Al3 Mn1 (Pm-3m, #221)
functional: r²SCAN
modulus of rigidity: 65 GPa